Simulation summary

Te on P's site next to a vacancy of Ga in zinc-blende GaP in F-43m (charge -1, spin 1/2, about Cs symmetry, nucleus: P with 3 Ga at 2.35 Å, with the most spin) was studied in PBEsol on HSE06 geometries, where its ∫(ρ↑ − ρ↓) dV over the atom's Voronoi cell equals 0.449 electrons.
Within r2SCAN on HSE06 geometries, the La-La pair (La_Hf–La_Hf) in monoclinic HfO2 in P21/c (charge -1, spin 1/2, about C1 symmetry, nucleus: La with 7 O at 2.20 to 2.54 Å, part of the defect, 2.54 Å from the atom with the most spin) (remark: this charge is never the stable one) is found to have a ∫(ρ↑ − ρ↓) dV over the atom's Voronoi cell of 0.004 electrons.
Within r2SCAN on HSE06 geometries, Ti in an interstitial position (Ti_i) in Ge (at the measured lattice, charge +1, spin 3/2, about Td symmetry, nucleus: Ge with 4 Ge at 2.43 to 2.52 Å and 1 Ti at 2.57 Å, 2.57 Å from the atom with the most spin, mean of 4 alike) is found to have a ∫(ρ↑ − ρ↓) dV over the atom's Voronoi cell of 0.038 electrons.
S on Si's site next to S on Si's site in diamond cubic Si in Fd-3m (charge +1, spin 1/2, about D3d symmetry, nucleus: Si with 4 Si at 2.35 to 2.36 Å, 3.86 Å from the atom with the most spin, mean of 6 alike) was studied in PBEsol on HSE06 geometries (remark: probably depends on the cell's size; sensitive to the k-mesh), where its ∫(ρ↑ − ρ↓) dV over the atom's Voronoi cell equals 0.006 electrons.
Within DD-PBE0 on HSE06 geometries, the B-B pair (B_Si–B_C) in beta-SiC (3C polytype, charge -1, spin 1/2, about C3v symmetry, nucleus: Si with 4 C at 1.89 to 1.90 Å, 4.66 Å from the atom with the most spin, mean of 3 alike) is found to have a ∫(ρ↑ − ρ↓) dV over the atom's Voronoi cell of 0.020 electrons.
Within DFT-HSE06, the vacancy-Al pair (V_O–Al_La) in A-La2O3 (charge -1, spin 1/2, on the O site with 4 La at a mean 2.39 Å, about Cs symmetry, nucleus: La with 6 O at 2.35 to 2.86 Å, 3.83 Å from the atom with the most spin) is found to have a ∫(ρ↑ − ρ↓) dV over the atom's Voronoi cell of 0.139 electrons, an integrated s spin density inside the atomic PAW sphere of 0.003 electrons, a p-orbital spin population in the atom's PAW sphere of 0.005 electrons, a d-projected spin magnetization within the atom's PAW sphere of 0.051 electrons and an atomic f spin population ρf (PAW sphere) of 0.007 electrons.
Within r2SCAN on HSE06 geometries, substitutional Hg (Hg_C) in diamond (C) (charge -1, spin 1/2, about C3v symmetry, nucleus: C with 3 C at 1.48 to 1.51 Å and 1 Hg at 1.92 Å, 3.12 Å from the atom with the most spin, mean of 3 alike) is found to have a ∫(ρ↑ − ρ↓) dV over the atom's Voronoi cell of 0.046 electrons.
The Nb-F pair (Nb_Zr–F_O) in m-ZrO2 (charge +1, spin 1/2, on the O site with 3 Zr at a mean 2.09 Å, about C1 symmetry, nucleus: Zr with 7 O at 2.05 to 2.29 Å, 3.37 Å from the atom with the most spin) was studied in r2SCAN on HSE06 geometries, where its ∫(ρ↑ − ρ↓) dV over the atom's Voronoi cell equals 0.002 electrons.
Within r2SCAN on HSE06 geometries, the Ti-P pair (Ti_Hf–P_Si) in zircon-type HfSiO4 (charge 0, spin 1/2, about C2v symmetry, nucleus: Ti with 8 O at 2.08 to 2.63 Å, part of the defect and with the most spin) is found to have a ∫(ρ↑ − ρ↓) dV over the atom's Voronoi cell of 0.921 electrons.
A substitutional Fe impurity at the Hf site (Fe_Hf) in ordered Hf0.5Zr0.5O2 in Pc (polar orthorhombic phase, Hf and Zr in alternate (001) planes, charge +1, spin 5/2, about C1 symmetry, nucleus: Hf with 7 O at 2.02 to 2.29 Å, 4.07 Å from the atom with the most spin) was studied in DD-PBE0 on HSE06 geometries (remark: a lower, rearranged state exists), where its ∫(ρ↑ − ρ↓) dV over the atom's Voronoi cell equals -0.010 electrons.
Within DFT-HSE06, a substitutional Ag impurity at the Si site (Ag_Si) in zinc-blende Si0.5Ge0.5 (an ordered alloy, charge +1, spin 1, about Cs symmetry, nucleus: Ge with 4 Si at 2.40 Å, 3.84 Å from the atom with the most spin, mean of 2 alike) is found to have a ∫(ρ↑ − ρ↓) dV over the atom's Voronoi cell of 0.034 electrons, an integrated s spin density inside the atomic PAW sphere of 0.002 electrons, a p-orbital spin population in the atom's PAW sphere of 0.020 electrons and a d-projected spin magnetization within the atom's PAW sphere of 0.001 electrons.
A substitutional Mn impurity at the Al site (Mn_Al) in alpha-Al2O3 (charge 0, spin 2, about C1 symmetry, nucleus: Al with 6 O at 1.85 to 1.97 Å, 2.81 Å from the atom with the most spin) was studied in DFT-HSE06, where its ∫(ρ↑ − ρ↓) dV over the atom's Voronoi cell equals 0.002 electrons and its integrated s spin density inside the atomic PAW sphere equals 0.001 electrons.